DFT-r2SCAN predicts that B2CoV in Pnma has a permittivity at 633 nm (ε1) of -0.74 and a permittivity at 633 nm (ε2) of 22.
DFT-r2SCAN predicts that Bi4CaTi3 in Fmmm has a permittivity at 633 nm (ε1) of 0.43 and a permittivity at 633 nm (ε2) of 21.
DFT-r2SCAN gives Pd2Si3Ti3 in Cmcm a permittivity at 633 nm (ε1) of 1.5 and a permittivity at 633 nm (ε2) of 19.
DFT-r2SCAN predicts that Ag2ZnGa in Imm2 has a permittivity at 633 nm (ε1) of -18 and a permittivity at 633 nm (ε2) of 26.
r2SCAN+rVV10 gives P2Te4Zr5 in R-3m a permittivity at 633 nm (ε1) of 4.0 and a permittivity at 633 nm (ε2) of 16.
DFT-r2SCAN gives L10 PtZn in P4/mmm a permittivity at 633 nm (ε1) of -5.7 and a permittivity at 633 nm (ε2) of 15.
DFT-r2SCAN predicts that La2Pd4SbSn3 in P-4m2 has a permittivity at 633 nm (ε1) of -4.6 and a permittivity at 633 nm (ε2) of 15.
DFT-r2SCAN predicts that Ca3Pd8Pt in R-3m has a permittivity at 633 nm (ε1) of -9.2 and a permittivity at 633 nm (ε2) of 20.
DFT-r2SCAN gives Hf6RhBi2 in P-62m a permittivity at 633 nm (ε1) of 0.26 and a permittivity at 633 nm (ε2) of 23.
DFT-r2SCAN predicts that TcIr in P-6m2 has a permittivity at 633 nm (ε1) of 13 and a permittivity at 633 nm (ε2) of 58.
DFT-r2SCAN gives CuRh3Zr2 in P-3m1 a permittivity at 633 nm (ε1) of 5.9 and a permittivity at 633 nm (ε2) of 23.
DFT-r2SCAN gives Ca2InSn in P4/mmm a permittivity at 633 nm (ε1) of -9.5 and a permittivity at 633 nm (ε2) of 12.
DFT-r2SCAN gives AuCu2Rh in P4/mmm a permittivity at 633 nm (ε1) of -9.7 and a permittivity at 633 nm (ε2) of 25.
DFT-r2SCAN gives La2Ru2B2C in C2/m a permittivity at 633 nm (ε1) of 4.8 and a permittivity at 633 nm (ε2) of 14.
DFT-r2SCAN predicts that NiAuSb4 in P21/c has a permittivity at 633 nm (ε1) of -2.0 and a permittivity at 633 nm (ε2) of 40.
DFT-r2SCAN gives AuNiP2Sr2 in P-6m2 a permittivity at 633 nm (ε1) of 5.0 and a permittivity at 633 nm (ε2) of 7.8.